Simulation summary

compound, symmetry, case, method, remark, result
NbVPt14, Imm2, -, SevenNet-0 (machine-learned potential), -, wavenumber of the lowest-lying optical phonon at the Brillouin zone centre (negative if imaginary) 32.24 1/cm
MoCr2Ge, Ama2, pressurized to 3 GPa, r2SCAN, -, volume 12.8 Å3/atom
Au4AgSn, Cmmm, -, r2SCAN, -, volume 18.6 Å3/atom
V2Sn3S10, C2/m, with the lattice vectors of V2Sn3Se10, HSE06+D3(BJ), -, computed band gap E_g 0.51 eV
PuIn2, Cmmm, -, PBEsol+SOC, not the ground state, magnetic moment per atom 0.00 μ_B/atom
K4Mg2SnSi, Amm2, -, mBEEF, -, volume 36.9 Å3/atom
Ta3Co5, Cmmm, [010] axis strained uniaxially by -1.2%, r2SCAN, -, computed band gap E_g 0.00 eV
VBiO3, Pm-3m, with the lattice vectors of AlBiO3, r2SCAN, -, DOS near E_F (about ±0.2 eV) 0.621 states/eV per atom; spin polarization near the Fermi level 76.87 %
IrCo4Pt2, R3m, -, PBEsol, -, computed band gap E_g 0.00 eV
KGaGeO4, I-4, -, PBEsol, -, effective mass of electrons 0.52 m_e
Sr2LuO3F, P4/nmm, -, HSE06, -, computed smallest direct gap 4.607 eV
Ti8Si2C3N, Cm, -, PBEsol, -, DOS near E_F (about ±0.4 eV) 0.467 states/eV per atom
Hg4P6N12O, I-43m, -, PBEsol, -, volume 13.0 Å3/atom
Mg3Zn3Se5Te, P3m1, -, r2SCAN, -, reciprocal of the direction-averaged inverse hole effective mass 0.348 m_e; median photon energy hν for optical transitions 6.012 eV
LiBi, Pm-3m, -, PBEsol, -, DOS near E_F (about ±0.2 eV) 0.340 states/eV per atom; ⟨v_F⟩ 14.27 10⁵ m/s
Pd3Ni4, Imm2, spin polarisation off, HSE06, -, DOS near E_F (about ±0.4 eV) 0.985 states/eV per atom